formula & case & theory & remark & singlet–triplet electronic energy gap (E$_{S}$ − E$_{T}$) [eV] \\
\hline
gaseous IrF2(OH) & name: difluoro(hydroxo)iridium & B2GP-PLYP-D3(BJ)//ωB97X-D3(BJ) & - & 0.09 \\
gaseous MnO2F & name: fluorodioxomanganese & B2GP-PLYP-D3(BJ)//ωB97X-D3(BJ) & the singlet is spin-contaminated, so the true gap is probably about twice this; a ground state's spin is unsure; spin-contaminated & -0.84 \\
gaseous HfCl⁻ & triplet, anion of: hafnium monochloride & r²SCAN-D4//ωB97X-D3(BJ) & the singlet is spin-contaminated, so the true gap is probably about twice this & 0.11 \\
gaseous Mo(NtBu)F⁻ & triplet, anion of: (tert-butylimido)fluoromolybdenum & B2GP-PLYP-D3(BJ)//ωB97X-D3(BJ) & the singlet is spin-contaminated, so the true gap is probably about twice this; spin-contaminated & 0.27 \\